Simulation summary

* CeNO4 in I41/amd: SevenNet-l3i5 (machine-learned potential) volume 12.0 Å³/atom
* cubic perovskite PbHfO3: PBE Voigt–Reuss–Hill shear modulus 86.04 GPa, Hill Young's modulus EH 220.1 GPa, elastic modulus C11 324.4 GPa, elastic modulus C12 86.47 GPa, elastic modulus C44 69.11 GPa
* PbGeO3 in Pm-3m, +1% uniaxial strain along [001]: PBEsol D_calc 9.569 g/cm3, ⟨dNN⟩ 2.078 Å, min. Ge–1NN distance 1.915 Å, longest Ge bond length in the first coordination shell 1.939 Å, mean ε_trans -0.300 % [experiment: unstrained PbGeO3 (phase not stated): density 6.54 g/cm³ (single crystal)]
* Sr2BiTaO6 in Amm2: WC (remark: doubtful: it includes the strain energy of another functional's geometry) enthalpy of formation -2.49 eV per atom
* Si2GeSn in P-4m2, +1% biaxial strain in the (001) plane: revPBE (remark: without LO-TO splitting) maximum zone-center phonon frequency (no LO-TO splitting) 361 cm⁻¹
* Hf3S4Se2 in P3m1: rev-vdW-DF2 enthalpy of formation -1.60 eV per atom
* SnSiO4 in P21/c, +2% uniaxial strain along [100]: HSE06@PBE calculated direct band gap 3.871 eV
* Li2CdPb in Fm-3m: PBE calculated energy band gap 0.00 eV